| Crystal | System | Functional | Remark | log10 of the net rate per site in s⁻¹ at 250 °C, ignoring competing reactions | log10 of the net rate per site in s⁻¹ at 400 °C, ignoring competing reactions | log10 of the net rate per site in s⁻¹ at 550 °C, ignoring competing reactions |
|---|---|---|---|---|---|---|
| amorphous SiO2 with 4.1 OH per nm² | reaction O-H* + MoF6 → O-MoF5* + HF at a full inhibitor layer of butylphosphonic acid (bound by BuPO3H2 + OH* → PC4H10O3* + H2O; 3.4 per nm²), 1.45 nm² cell, gas at 10 Pa | transition-state theory on HSE06-D3(BJ)//r²SCAN+rVV10 | not checked against measurements; one patch of a glass that a learned potential made; the slab has a lower form; with estimated vibrations | -21.6 | -16.6 | -13.4 |